[r2SCAN] InGaZnO4 (amorphous, quench rate = 3 K/ps), 18 O atoms (those within 4 Å of the defect) at an O vacancy holding two H (charge 0; as two H on metals; the missing O was bonded to 2 In and 1 Zn; nearest metals In at 2.0 Å, In at 2.1 Å, Zn at 2.2 Å, Ga at 2.9 Å and Zn at 3.3 Å) (remark: not checked against measurements; a learned potential made the glass): average initial-state O 1s core-level binding energy shift relative to the same atoms in the defect-free structure = -0.02 eV